1. aqueous cleavage of the Ge-Ge bond of GeH2(GeH3)-GeH3 (a cluster model of germanium) by HO2⁻ (keeping its O-O bond), 3 further explicit waters, etchant at 1 mol/L, an alternative to the lowest path found, associative path: LC-ωPBE-D3(BJ)/SMD//B3LYP-D4 (remark: this method missed its lab check; rough, as a constrained structure stands in for a saddle; ωB97M-V's barriers for Ge and SiGe are far above those from measured etch rates) Gibbs energy barrier at 25 °C (largest rise from the reactants or any minimum reached first) 118.7 kJ/mol